First-principles data

Crystal	Symmetry	Theory	Calculated band gap [eV]
Ag1 Al1 Be1 Te3	C2221, orthorhombic	HSE06 hybrid DFT	2.41
ordered Li2Te0.75S0.25	I4/mmm, tetragonal	HSE06 hybrid DFT	3.22
ordered Ga0.25Al0.75Sb	P-43m, cubic	r2SCAN+rVV10	0.76
B2 Fe3 O6	Pnnm, orthorhombic	HSE06 hybrid DFT	3.19